pristine (110) face of NiAl, ordered monolayer of the alkyne C8H6 (R-C≡CH → RCC* + ½ H2, R = phenyl) by optB88-vdW on rev-vdW-DF2 geometries (remark: not checked against measurements; a small difference, which magnifies errors) → reaction energy per added molecule (on going from 3.46 to 4.33 per nm², negative if favourable) -1.5 eV
bare RuO2(110), ordered monolayer of the thiol C18H38S (R-SH → RS* + H*, R = octadecyl, H* on a surface anion) by rev-vdW-DF2 (remark: not checked against measurements; r2SCAN+rVV10's magnetism here may be an artefact; a small difference, which magnifies errors; at one density or more, without spin, though the layer may be magnetic) → reaction energy per added molecule (on going from 2.55 to 3.40 per nm², negative if favourable) -2.7 eV, reaction energy per added molecule (on going from 3.40 to 5.10 per nm², negative if favourable) -2.6 eV
bare Pt(111) substrate, ordered monolayer of the carboxylic acid C12H25NO2 (R-COOH → RCOO* + ½ H2, R = 11-aminoundecyl) by r2SCAN+rVV10 on rev-vdW-DF2 geometries (remark: not checked against measurements; a small difference, which magnifies errors) → reaction energy per added molecule (on going from 3.75 to 4.28 per nm², negative if favourable) -1.7 eV, reaction energy per added molecule (on going from 4.28 to 5.00 per nm², negative if favourable) -1.3 eV
bare Ta(110) substrate, ordered monolayer of the phosphonic acid C6H7O3P (R-PO(OH)2 → RPO3H* + ½ H2, R = phenyl) by rev-vdW-DF2 (remark: not checked against measurements; a small difference, which magnifies errors; at one density or more, a ring has leant over, and binds through its carbons; at one density or more, a proton has passed between the heads, so the equation gives their average form) → reaction energy per added molecule (on going from 3.72 to 4.35 per nm², negative if favourable) -1.0 eV
bare (-111)-oriented monoclinic ZrO2 surface, ordered monolayer of the amine C10H6F17N (R-NH2 → RNH2*, R = 1H,1H,2H,2H-perfluorodecyl) by r2SCAN+rVV10 on rev-vdW-DF2 geometries (remark: not checked against measurements; a small difference, which magnifies errors) → reaction energy per added molecule (on going from 2.25 to 3.38 per nm², negative if favourable) -1.5 eV
bare Ti(0001) substrate, ordered monolayer of the carboxylic acid C11H5F17O2 (R-COOH → RCOO* + ½ H2, R = 1H,1H,2H,2H-perfluorodecyl) by optB88-vdW on rev-vdW-DF2 geometries (remark: not checked against measurements; r2SCAN+rVV10's magnetism here may be an artefact; a small difference, which magnifies errors; at one density or more, a carboxylate has bent over, and binds through its carbon too; at one density or more, without spin, though the layer may be magnetic) → reaction energy per added molecule (on going from 2.25 to 2.69 per nm², negative if favourable) -6.6 eV, reaction energy per added molecule (on going from 2.69 to 3.37 per nm², negative if favourable) -5.9 eV
bare Al(111) substrate, ordered monolayer of the alkyne C14H26 (R-C≡CH → RCC* + ½ H2, R = dodecyl) by r2SCAN+rVV10 on rev-vdW-DF2 geometries (remark: not checked against measurements; a thicker slab binds a little more weakly; a small difference, which magnifies errors) → reaction energy per added molecule (on going from 3.63 to 4.15 per nm², negative if favourable) -1.2 eV, reaction energy per added molecule (on going from 4.15 to 4.84 per nm², negative if favourable) -1.2 eV
fully OH-capped 4H-SiC(0001) surface, one OH per topmost Si, ordered monolayer of the aminosilane C6H17NSi (O-H* + R-SiMe2(NMe2) → O-SiMe2R* + HNMe2, R = ethyl) by rev-vdW-DF2 (remark: not checked against measurements; on the hexagonally stacked one of this polytype's two terraces; a small difference, which magnifies errors) → reaction energy per added molecule (on going from 2.04 to 2.44 per nm², negative if favourable) 1.1 eV, reaction energy per added molecule (on going from 2.44 to 3.05 per nm², negative if favourable) -1.3 eV
bare tetragonal SrTiO3(001), SrO-ended, ordered monolayer of the carboxylic acid C19H38O2 (R-COOH → RCOO* + H*, R = octadecyl, H* on a surface anion) by optB88-vdW on rev-vdW-DF2 geometries (remark: not checked against measurements; a small difference, which magnifies errors) → reaction energy per added molecule (on going from 3.30 to 4.95 per nm², negative if favourable) -3.7 eV
bare Au(111) substrate, ordered monolayer of the phosphonic acid C4H11O3P (R-PO(OH)2 → RPO3* + H2, R = butyl) by BEEF-vdW on rev-vdW-DF2 geometries (remark: not checked against measurements; without the herringbone reconstruction; a small difference, which magnifies errors) → reaction energy per added molecule (on going from 3.43 to 3.92 per nm², negative if favourable) 1.1 eV, reaction energy per added molecule (on going from 3.92 to 4.58 per nm², negative if favourable) 2.0 eV
adsorbate-free rutile-type TiO2(110), ordered monolayer of the sulfonic acid C18H38O3S (R-SO3H → RSO3* + H*, R = octadecyl, H* on a surface anion) by rev-vdW-DF2 (remark: not checked against measurements; sensitive to the slab's thickness; a small difference, which magnifies errors) → reaction energy per added molecule (on going from 2.61 to 3.49 per nm², negative if favourable) -2.5 eV
bare Ag(111) substrate, ordered monolayer of the phosphonic acid C11H26NO3P (R-PO(OH)2 → RPO3H* + ½ H2, R = 11-aminoundecyl) by BEEF-vdW on rev-vdW-DF2 geometries (remark: not checked against measurements; a small difference, which magnifies errors) → reaction energy per added molecule (on going from 3.47 to 3.97 per nm², negative if favourable) -1.7 eV, reaction energy per added molecule (on going from 3.97 to 4.63 per nm², negative if favourable) -0.1 eV